DFT results

Q: What does WC give for LiCaSb [P4/nmm, no. 129] (+3% biaxial strain in (001), no Poisson relaxation)?
A: The lowest zone-center optical phonon frequency (negative if imaginary) is 75.46 cm⁻¹.

Q: What does GGA-PBEsol give for RbCl [Pm-3m] (+1% biaxial strain in the (110) plane, other dimensions held)?
A: The lowest zone-center optical phonon frequency (negative if imaginary) is 91.75 cm⁻¹ and the average high-frequency dielectric constant is 2.723.
Measurements on unstrained RbCl (Fm-3m) find an electronic permittivity of 2.18 (square of refractive index).

Q: What does GGA-PBEsol give for titanium monosulfide [P-6m2, no. 187]?
A: The lowest zone-center optical phonon frequency (negative if imaginary) is 345.7 cm⁻¹.

Q: What does r²SCAN give for Li2SrSnS4 [I-42m, no. 121] (at 3 gigapascals)?
A: The lowest zone-center optical phonon frequency (negative if imaginary) is 103.5 cm⁻¹, the average high-frequency dielectric constant is 4.851, the n_∞ (orientational average) is 2.203 and the optical birefringence (extraordinary minus ordinary) is -0.038.

Q: What does MEAM (force field) give for AlN [Fm-3m] (-4.5% biaxial strain in the (110) plane)?
A: The lowest zone-center optical phonon frequency (negative if imaginary) is 446.8 cm⁻¹.

Task: estimate the GGA-PBEsol result for BaSrZr2O6 [P4/mmm].
Answer: lowest zone-center optical phonon frequency (negative if imaginary) -116.0 cm⁻¹, average high-frequency dielectric constant 4.789, n_∞ (orientational average) 2.188 and optical birefringence (extraordinary minus ordinary) 0.001

Q: What does GGA-PBEsol give for Hf3TaC4 [Pm-3m, no. 221]?
A: The lowest zone-center optical phonon frequency (negative if imaginary) is 153.3 cm⁻¹.

Task: estimate the PET-OMat-S (machine-learned potential) result for PtPdCo2Ge4 [Pm, no. 6].
Answer: lowest zone-center optical phonon frequency (negative if imaginary) 75.96 cm⁻¹